Computed values

| Formula | Space group | Functional | Remark | Result | experimental value |
|---|---|---|---|---|---|
| monoclinic LaAgSnSe₃ | P2₁/m | r²SCAN+rVV10 | - | computed rate of change of the minimum vertical gap with the natural logarithm of volume 6.15 eV; modulus of hydrostatic compression 36.1 GPa | - |
| monoclinic BaNdInO₄ | P2₁/c | r2SCAN | 4f levels left out | computed rate of change of the minimum vertical gap with the natural logarithm of volume -8.25 eV; modulus of hydrostatic compression 110 GPa | - |
| NbVS4 | Pm | r²SCAN+rVV10 | - | computed rate of change of the minimum vertical gap with the natural logarithm of volume 3.98 eV; volume dependence of the magnetic moment, ∂ln m/∂ln V 0.57; modulus of hydrostatic compression 36.3 GPa | - |
| M'-HoTaO₄ | - | r2SCAN | 4f levels left out | computed rate of change of the minimum vertical gap with the natural logarithm of volume -0.66 eV; modulus of hydrostatic compression 158 GPa | - |
| triclinic Ba₄GeN₄ | P1̄ | r2SCAN | - | computed rate of change of the minimum vertical gap with the natural logarithm of volume -1.82 eV; modulus of hydrostatic compression 55.2 GPa | - |
| triclinic Cu₂Mn(PO₄)₂ | P1 | r²SCAN+U | - | computed rate of change of the minimum vertical gap with the natural logarithm of volume 3.06 eV; volume dependence of the magnetic moment, ∂ln m/∂ln V 0.10; modulus of hydrostatic compression 75.7 GPa | - |
| rhombohedral HgP₂ | R3m | r²SCAN+rVV10 | - | computed rate of change of the minimum vertical gap with the natural logarithm of volume 0.91 eV; modulus of hydrostatic compression 27.8 GPa | - |
| orthorhombic CaMo₂O₄ | Pmmn | r²SCAN+U | - | computed rate of change of the minimum vertical gap with the natural logarithm of volume 1.09 eV; volume dependence of the magnetic moment, ∂ln m/∂ln V 0.54; modulus of hydrostatic compression 109 GPa | - |
| trigonal CaAt₂ | P3̄m1 | r²SCAN+rVV10 | - | computed rate of change of the minimum vertical gap with the natural logarithm of volume 0.00 eV; modulus of hydrostatic compression 14.2 GPa | - |
| triclinic MgMnF₅ | P1̄ | r²SCAN+U | - | computed rate of change of the minimum vertical gap with the natural logarithm of volume 0.43 eV; volume dependence of the magnetic moment, ∂ln m/∂ln V 0.07; modulus of hydrostatic compression 58.4 GPa | - |
| orthorhombic SrYAuS₃ | Cmcm | r2SCAN | - | computed rate of change of the minimum vertical gap with the natural logarithm of volume -0.54 eV; modulus of hydrostatic compression 58.8 GPa | - |
| monoclinic YCrW₂O₈ | P2/c | r²SCAN+U | - | computed rate of change of the minimum vertical gap with the natural logarithm of volume -3.86 eV; volume dependence of the magnetic moment, ∂ln m/∂ln V 0.27; modulus of hydrostatic compression 174 GPa | - |
| monoclinic C₆H₈CoO₄ | P2/c | r²SCAN+rVV10 | - | computed rate of change of the minimum vertical gap with the natural logarithm of volume 0.78 eV; volume dependence of the magnetic moment, ∂ln m/∂ln V 0.07; modulus of hydrostatic compression 19.4 GPa | - |
| rhombohedral BiTa₃(PO₄)₆ | R3 | r2SCAN | - | computed rate of change of the minimum vertical gap with the natural logarithm of volume -0.44 eV; modulus of hydrostatic compression 57.7 GPa | - |
| Sn4TeS3 | Pm | r²SCAN+rVV10 | - | computed rate of change of the minimum vertical gap with the natural logarithm of volume 2.02 eV; modulus of hydrostatic compression 29.2 GPa | - |
| CoGaWO6 | P42nm | r²SCAN+U | - | computed rate of change of the minimum vertical gap with the natural logarithm of volume -3.09 eV; modulus of hydrostatic compression 240 GPa | - |
| cubic CdZrF₆ | Fm3̄m | r2SCAN | - | computed rate of change of the minimum vertical gap with the natural logarithm of volume -7.25 eV; modulus of hydrostatic compression 74.6 GPa | - |
| monoclinic MgMoF₅ | C2/c | r²SCAN+U | - | computed rate of change of the minimum vertical gap with the natural logarithm of volume -1.93 eV; volume dependence of the magnetic moment, ∂ln m/∂ln V 0.06; modulus of hydrostatic compression 73.8 GPa | - |
| orthorhombic ordered SnSe₀.₅S₀.₅ | Pmn2₁ | r²SCAN+rVV10 | - | computed rate of change of the minimum vertical gap with the natural logarithm of volume 4.45 eV; modulus of hydrostatic compression 29.6 GPa | - |
| monoclinic B₂S₃ | Cc | r2SCAN | - | computed rate of change of the minimum vertical gap with the natural logarithm of volume -0.06 eV; modulus of hydrostatic compression 83.2 GPa | - |
| orthorhombic CaFeOSe | Cmc2₁ | r2SCAN | - | computed rate of change of the minimum vertical gap with the natural logarithm of volume 0.24 eV; volume dependence of the magnetic moment, ∂ln m/∂ln V 0.13; modulus of hydrostatic compression 63.7 GPa | - |
| hexagonal Ce₃CuGeS₇ | P6₃ | r2SCAN | - | computed rate of change of the minimum vertical gap with the natural logarithm of volume 1.35 eV; volume dependence of the magnetic moment, ∂ln m/∂ln V 0.18; modulus of hydrostatic compression 63.6 GPa | - |
| Hf2FePdBi2 | I-42d | r2SCAN | - | computed rate of change of the minimum vertical gap with the natural logarithm of volume -8.75 eV; modulus of hydrostatic compression 128 GPa | - |
| monoclinic Ag₂SiF₆ | C2/m | r2SCAN | - | computed rate of change of the minimum vertical gap with the natural logarithm of volume 1.32 eV; modulus of hydrostatic compression 24.2 GPa | - |
| orthorhombic NiGeO₃ | Pmma | r²SCAN+U | - | computed rate of change of the minimum vertical gap with the natural logarithm of volume -0.23 eV; volume dependence of the magnetic moment, ∂ln m/∂ln V 0.04; modulus of hydrostatic compression 59.6 GPa | - |
| orthorhombic BaAg₂SiTe₂S₂ | Fmm2 | r²SCAN+rVV10 | - | computed rate of change of the minimum vertical gap with the natural logarithm of volume 4.44 eV; modulus of hydrostatic compression 35.3 GPa | - |
| orthorhombic BiF₃ | - | r2SCAN | - | computed rate of change of the minimum vertical gap with the natural logarithm of volume -5.70 eV; modulus of hydrostatic compression 39.9 GPa | - |
| orthorhombic Ba₃Sb₂O | Pbam | r²SCAN+rVV10 | - | computed rate of change of the minimum vertical gap with the natural logarithm of volume -1.35 eV; modulus of hydrostatic compression 35.1 GPa | - |
| monoclinic GeVMoO₆ | Pc | r²SCAN+U | - | computed rate of change of the minimum vertical gap with the natural logarithm of volume 0.21 eV; volume dependence of the magnetic moment, ∂ln m/∂ln V 0.44; modulus of hydrostatic compression 242 GPa | - |
| monoclinic La₂Mo₃O₁₂ | C2/c | r2SCAN | - | computed rate of change of the minimum vertical gap with the natural logarithm of volume 0.55 eV; modulus of hydrostatic compression 57.4 GPa | - |
| monoclinic La₂NiPdO₆ | C2/m | r²SCAN+U | - | computed rate of change of the minimum vertical gap with the natural logarithm of volume -2.81 eV; volume dependence of the magnetic moment, ∂ln m/∂ln V 0.18; modulus of hydrostatic compression 166 GPa | - |
| WO3 | P-421m | r2SCAN | - | computed rate of change of the minimum vertical gap with the natural logarithm of volume 1.98 eV; modulus of hydrostatic compression 133 GPa | WO3 (P21/c): bulk modulus = 27 GPa |